We ran rev-vdW-DF2 on the loss of one H atom from adsorbed BH2I to the Cu(111) surface, leaving BHI* and H* (remark: this method missed its lab check; only an estimate, as no saddle converged; a reactant or product has no intact minimum) and found that its energy of the transition state relative to the gas-phase reactant is -0.30 eV.